First-principles data

We ran HSE on the (11-20) facet of hexagonal MoAs (molybdenum monoarsenide) [P-6m2, hexagonal] (t_film = 10.0 Å) and found that its calculated electronic band gap is 0.0 eV.
When the (10-10) surface of LiYbCu2P2 [P-3m1] (6.8 Å film) is calculated with GGA-PBEsol, the electronic density of states near the Fermi level (within about 0.2 eV) is 0.962 states/eV per atom.
When cubic RhAsTe [P2_13, cubic] is calculated with GGA-PBEsol, the compression modulus is 137 GPa.
We ran r2SCAN+SOC on monoclinic ScY4Se7 [Cm, monoclinic] and found that its electronic density of states near the Fermi level (within about 0.4 eV) is 0.221 states/eV per atom.